First-principles data

[DFT (PBE)] IrRhAl2 (space group #123): mean atomic volume = 13.6 Å^3/atom
[DFT (PBEsol)] BaAu2Se2 (space group I4/mmm): mean atomic volume = 23.4 Å^3/atom